{"formula": "α-cristobalite SiO₂(101) surface with 4.9 single silanol groups/nm²", "case": "reaction OH* + EtOH → OEt* + H2O (surface group's replacement), in-plane supercell area of 1.63 nm²", "xc": "HSE06-D3(BJ)//r2SCAN+rVV10 with a CCSD(T) cluster correction", "remark": "not checked against measurements", "adsorption energy before reaction (negative if bound) [eV]": -0.84, "reaction energy (from the separated reactants to the separated products) [eV]": -0.10, "reaction energy (from the separated reactants to the adsorbed products, before desorption) [eV]": -0.84, "desorption energy of the gaseous product [eV]": 0.74}